When monoclinic Cs2U3(HPO3)4(PO4)2 (space group C2/m, monoclinic) is calculated with r2SCAN+U, the elastic stiffness C44 is 8.6 GPa, the elastic stiffness C55 is 27.7 GPa, the elastic stiffness C66 is 12.7 GPa, the elastic stiffness C15 is -18.7 GPa, the elastic stiffness C25 is -3.2 GPa and the elastic stiffness C35 is -6.8 GPa.

We ran r2SCAN meta-GGA on orthorhombic TiMnP (space group Pnma, orthorhombic) and found that its elastic stiffness C44 is 136 GPa, its elastic stiffness C55 is 118 GPa and its elastic stiffness C66 is 160 GPa.

We ran r2SCAN+rVV10 on tetragonal Sr2CaPd3Sb4 (space group P-4m2, tetragonal) and found that its elastic stiffness C11 is 83.9 GPa, its elastic stiffness C12 is 60.3 GPa, its elastic stiffness C13 is 61.1 GPa, its elastic stiffness C33 is 98.3 GPa and its elastic stiffness C66 is 24.9 GPa.

When tetragonal Ta4BAs (space group P4/mcc, tetragonal) is calculated with r2SCAN meta-GGA, the elastic stiffness C11 is 403 GPa, the elastic stiffness C12 is 135 GPa, the elastic stiffness C13 is 165 GPa, the elastic stiffness C33 is 345 GPa, the elastic stiffness C44 is 118 GPa and the elastic stiffness C66 is 148 GPa.

When monoclinic YAu3Al (space group P2_1/m, monoclinic) is calculated with r2SCAN meta-GGA, the elastic stiffness C46 is 7.6 GPa.

When monoclinic Na2Si3O7 (space group C2/c, monoclinic) is calculated with r2SCAN meta-GGA, the elastic stiffness C44 is 73.1 GPa, the elastic stiffness C55 is 46.3 GPa, the elastic stiffness C66 is 76.5 GPa, the elastic stiffness C15 is -20.1 GPa, the elastic stiffness C25 is 16.2 GPa and the elastic stiffness C35 is -10.3 GPa.

When triclinic C12H11NO3 (space group P-1, triclinic) is calculated with r2SCAN+rVV10, the elastic stiffness C24 is 3.9 GPa, the elastic stiffness C25 is 5.9 GPa, the elastic stiffness C26 is 0.1 GPa, the elastic stiffness C34 is 4.1 GPa, the elastic stiffness C35 is -0.7 GPa and the elastic stiffness C36 is 1.0 GPa.

When CuZn2AlSe4 (space group I-42m) is calculated with r2SCAN meta-GGA, the elastic stiffness C11 is 93.6 GPa, the elastic stiffness C12 is 54.5 GPa, the elastic stiffness C13 is 56.1 GPa, the elastic stiffness C33 is 94.4 GPa, the elastic stiffness C44 is 42.5 GPa and the elastic stiffness C66 is 42.0 GPa.

When monoclinic Ta2PtSe2S4 (space group C2/m, monoclinic) is calculated with r2SCAN+rVV10, the elastic stiffness C44 is 18.1 GPa, the elastic stiffness C55 is 19.6 GPa, the elastic stiffness C66 is 12.2 GPa, the elastic stiffness C15 is 2.9 GPa, the elastic stiffness C25 is 3.9 GPa and the elastic stiffness C35 is 24.1 GPa.

We ran r2SCAN meta-GGA on Pr2SiO4(CN2) (space group P-1) and found that its elastic stiffness C44 is 25.7 GPa, its elastic stiffness C55 is 45.5 GPa, its elastic stiffness C66 is 55.0 GPa, its elastic stiffness C14 is 20.3 GPa, its elastic stiffness C15 is 10.4 GPa and its elastic stiffness C16 is 14.4 GPa.

When hexagonal BaPd6In4 (space group P-6m2, hexagonal) is calculated with r2SCAN meta-GGA, the elastic stiffness C11 is 130 GPa, the elastic stiffness C12 is 95.8 GPa, the elastic stiffness C13 is 81.9 GPa, the elastic stiffness C33 is 130 GPa and the elastic stiffness C44 is 23.7 GPa.

We ran r2SCAN+U+rVV10 on monoclinic Cs5FeO4 (space group P2_1/c, monoclinic) and found that its elastic stiffness C44 is 5.1 GPa, its elastic stiffness C55 is 9.6 GPa, its elastic stiffness C66 is 13.1 GPa, its elastic stiffness C15 is 1.9 GPa, its elastic stiffness C25 is 1.1 GPa and its elastic stiffness C35 is -3.2 GPa.

When Ag5Zn2Al4 (space group C2/m) is calculated with r2SCAN meta-GGA, the elastic stiffness C46 is 0.9 GPa.

When orthorhombic Ag2SiS3 (space group Cmc2_1, orthorhombic) is calculated with r2SCAN meta-GGA, the elastic stiffness C44 is 11.1 GPa, the elastic stiffness C55 is 16.1 GPa and the elastic stiffness C66 is 15.2 GPa.

When monoclinic Y4AlTeSe2 (space group P2/m, monoclinic) is calculated with r2SCAN+rVV10, the elastic stiffness C11 is 116 GPa, the elastic stiffness C12 is 39.8 GPa, the elastic stiffness C13 is 45.8 GPa, the elastic stiffness C22 is 110 GPa, the elastic stiffness C23 is 56.3 GPa and the elastic stiffness C33 is 106 GPa.

When orthorhombic SnOF2 (space group Pca2_1, orthorhombic) is calculated with r2SCAN+rVV10 (remark: elastically unstable), the elastic stiffness C44 is -5.1 GPa, the elastic stiffness C55 is 89.8 GPa and the elastic stiffness C66 is 7.7 GPa.